Simulation summary

We ran HISS on C on O's site with added F near the interface of amorphous SiO2 on amorphous InGaZnO4 (5.4 Å into the amorphous InGaZnO4 from interface 1) (remark: one site in one model; includes a wider rearrangement of the stack; a lower state of another sort isn't counted; an unsure charge correction; not checked against measurements) and found that its energy change on passivation, atoms exchanged with F2 molecules, Fermi level at midgap of amorphous InGaZnO4 (negative if exothermic) is -4.34 eV and its ΔE of the reaction defect + HF → passivated defect + 1/2 H2 at EF = midgap of amorphous InGaZnO4 (ΔE < 0 exothermic) is -1.30 eV. We ran HSE06 on an N vacancy with added F near the interface of SiO2 on the polar faces of GaN (3.9 Å into the GaN from interface 1, the Ga face, (0001), of GaN against SiO2) (remark: one site in one model; not checked against measurements) and found that its energy of reaction for passivation, with the atomic chemical potential fixed by F2 molecules and EF at the centre of the GaN band gap (negative if energy is released) is -4.30 eV and its defect passivation reaction energy from HF evolving 1/2 H2, exothermic negative, EF at midgap of GaN is -1.40 eV. We ran HSE06 on a V_N–F complex near the Si3N4/polar GaN interface (depth 1.2 Å in a-Si3N4 from interface 1 with the Ga face (0001) of GaN) (remark: one site in one model; not checked against measurements) and found that its energy of reaction for passivation, with the atomic chemical potential fixed by F2 molecules and EF at the centre of the GaN band gap (negative if energy is released) is -4.73 eV and its defect passivation reaction energy from HF evolving 1/2 H2, exothermic negative, EF at midgap of GaN is -1.82 eV. We ran HSE06 on an As dangling bond (backed by two Ga and one As) with added F near the interface of Al2O3 on As-terminated GaAs(001) (bottom As-terminated (001) GaAs/Al2O3 interface #2, site 1.2 Å into GaAs) (remark: one site in one model; the site was built around H, so may be tight; a lower structure may be missing; the passivant doesn't stay bonded at the defect; the defect moves or rebonds away from this site; its depth differs with its charge; not checked against measurements) and found that its energy of reaction for passivation, with the atomic chemical potential fixed by F2 molecules and EF at the centre of the GaAs band gap (negative if energy is released) is -3.44 eV and its defect passivation reaction energy from HF evolving 1/2 H2, exothermic negative, EF at midgap of GaAs is -0.53 eV. We ran HSE06 on an O vacancy with added 2 F near the interface of SiO2 on the polar faces of 4H-SiC (model 3) (a-SiO2, 0.8 Å from interface 1 with the Si-terminated (0001) face of 4H-SiC) (remark: one site in one model; not checked against measurements) and found that its passivation energy (negative if exothermic) relative to molecular F2, for EF at the 4H-SiC mid-gap is -8.25 eV and its passivation reaction energy (negative if exothermic) from 2 HF, releasing H2 (Fermi level at mid-gap of 4H-SiC) is -2.44 eV. We ran HSE06 on a Si DB (O_3 back-bonds) with added F near the SiO2/Si(111) interface (within non-crystalline SiO2, 4.8 Å from interface no. 2) (remark: one site in one model; the site was built around H, so may be tight; a lower structure may be missing; not checked against measurements) and found that its passivation energy E_pass vs. molecular F2 (EF = Ev + Eg/2 of Si, exothermic if negative) is -6.18 eV and its passivation energy with HF, releasing 1/2 H2 (negative if exothermic, Fermi level at Si midgap) is -3.27 eV. We ran r2SCAN on a germanium dangling bond with three germanium neighbors after fluorine addition, close to the interface of SiO2 with Ge(001) (1.0 Å from interface 2 on the Ge side) (remark: one site in one model; the site was built around H, so may be tight; a lower structure may be missing; not checked against measurements) and found that its passivation energy E_pass vs. molecular F2 (EF = Ev + Eg/2 of Ge, exothermic if negative) is -3.26 eV and its passivation energy with HF, releasing 1/2 H2 (negative if exothermic, Fermi level at Ge midgap) is -0.45 eV. We ran HISS on a near-interface V_O–F defect in the HfO2/GaN(0001) stack (depth 0.8 Å in a-HfO2 from interface 1 with the Ga face (0001) of GaN) (remark: one site in one model; includes a wider rearrangement of the stack; a lower structure may be missing; not checked against measurements) and found that its energy of reaction for passivation, with the atomic chemical potential fixed by F2 molecules and EF at the centre of the GaN band gap (negative if energy is released) is -5.64 eV and its defect passivation reaction energy from HF evolving 1/2 H2, exothermic negative, EF at midgap of GaN is -2.60 eV.